First-principles data

formula & space group & case & theory & result \\
\hline
C8H9NOS & P-1 & P = 4.5 GPa & HSE06+D3 & calculated direct band gap 4.405 eV; directionally averaged hole effective mass (harmonic mean) 1.746 m₀ \\
C13H11Br2N2Sb & Cm & (001) in-plane biaxial strain of +0.8% & GW (G₀W₀@r²SCAN) & calculated direct band gap 4.313 eV \\